crystal & space group & functional & mean distance from Ga to its 4 nearest neighbours [Å] & mean distance from In to its 4 nearest neighbours [Å] \\
\hline
InGa3TeSeS2 & Cm & r2SCAN+D3(BJ) & 2.475 & 2.588 \\